Computed values

formula, space group, functional, net magnetization [μB per atom]
FeN (iron mononitride), F-43m, r2SCAN, 0.00